Simulation summary

Mg2AuAlTe4 in I-42m was studied in DFT (PBEsol), where its elastic constant C13 equals 38.21 GPa, its elastic constant C33 equals 57.50 GPa, its elastic constant C44 equals 17.84 GPa, its Poisson's ratio (Hill average) equals 0.355, its longitudinal speed of sound in a polycrystal equals 3.511 km/s and its transverse speed of sound in a polycrystal equals 1.664 km/s.
Fe2Ni3Pd in P4/mmm was studied in r2SCAN meta-GGA, where its elastic constant C13 equals 164.6 GPa, its elastic constant C33 equals 268.1 GPa, its elastic constant C44 equals 103.3 GPa, its largest spin moment on one atom equals 3.021 μB, its Poisson's ratio (Hill average) equals 0.333 and its longitudinal speed of sound in a polycrystal equals 5.622 km/s.
Within DFT (PBEsol), Zr2AgCu in P4mm is found to have an elastic constant C13 of 106.2 GPa, an elastic constant C33 of 168.6 GPa, an elastic constant C44 of 71.89 GPa, a Drude plasma energy (mean over directions) of 4.753 eV, a Drude plasma energy (in the basal plane) of 4.867 eV and a Drude plasma energy (along c) of 4.516 eV.
La2InCd in P4/mmm was studied in DFT (PBEsol), where its elastic constant C13 equals 47.48 GPa, its elastic constant C33 equals 63.55 GPa, its elastic constant C44 equals 30.93 GPa and its Poisson's ratio (Hill average) equals 0.343.